pristine molybdenum (110) substrate, surface Mo atom (bonded to 10 Mo, and to N of the adsorbate; 0.1 Å above the adsorbate-free surface's top heavy atom; one of 2 alike) beside the adsorbed product of the step SiH3(NiPr2) → SiH3* + NiPr2*, coverage = 0.89/nm2 by r²SCAN ΔSCF on r²SCAN+rVV10 geometries (remark: its lab check passed, but had no case like this; the product may have lower forms) -> molybdenum 3d5/2 electron binding energy below the Fermi level after calibration against a single experimental peak 227.81 eV, Mo 3d5/2 BE shift from the substrate signal -0.08 eV, initial-state contribution to the Mo 3d5/2 core-level shift relative to the substrate peak 0.02 eV, final-state component of the Mo 3d5/2 CLS (referenced to the substrate line) -0.10 eV